{"formula": "AgAuInAlS2Se2", "sg": "C2", "xc": "HSE", "remark": "doubtful: the cell and its end members may not have kept one structure", "mixing enthalpy with respect to C2 Au2InAlS2Se2 and C2 Ag2InAlS2Se2 [meV per atom]": 11.89}